Simulation summary

r2SCAN with half a core hole gives an O atom (neighbours Ga at 1.85 Å (which has 4 O), Zn at 1.89 Å (4 O), Zn at 1.92 Å (4 O)) in amorphous In-Ga-Zn oxide (In:Ga:Zn = 1:1:4) (defect-free, quenched sample 5, 1 eV broadening, energy scale calibrated to ZnO's measured peak) (remark: such values missed their lab check; a learned potential made the glass) an oxygen K-edge photoabsorption onset (defined by σ reaching 0.25 Mb) of 532.21 eV, an O K-edge XAS centroid (528–548 eV) of 539.01 eV, an O K-edge NEXAFS peak position (1st of 3) of 535.9 eV, an energy of the 2nd of 3 peaks in the O K-edge XANES of 543.3 eV and an E_peak (O K-edge absorption, peak 3 of 3) of 546.2 eV.
r2SCAN+rVV10 gives an Os monomer on bare RuAl(110) (remark: this method missed its lab check on metal adatoms; the slab's magnetism may be an artefact) an adsorption energy relative to the free atom (negative = bound) of -6.151 eV.
r2SCAN on HSE06 geometries predicts that La on Zr's site next to Ti on Hf's site in HfZrO4 (Pc) (polar orthorhombic phase, Hf and Zr in alternate (001) planes, charge 0, spin 1/2, about C1 symmetry) (remark: a lower, rearranged state exists) has a total spin-up minus spin-down population of the Hf atoms of 0.00 electrons, a total spin-up minus spin-down population of the La atoms of 0.02 electrons, a total spin-up minus spin-down population of the O atoms of 1.03 electrons, a total spin-up minus spin-down population of the Ti atoms of -0.02 electrons and a total spin-up minus spin-down population of the Zr atoms of -0.02 electrons.
r2SCAN+rVV10 on rescaled r2SCAN geometries predicts that H migration by the interstitial mechanism in Ti3SiC2 (P63/mmc) (remark: not checked against measurements) has a classical energy barrier to three-dimensional migration (no ZPE) of 1.29 eV and an activation energy for three-dimensional migration including r2SCAN zero-point energy of 1.44 eV.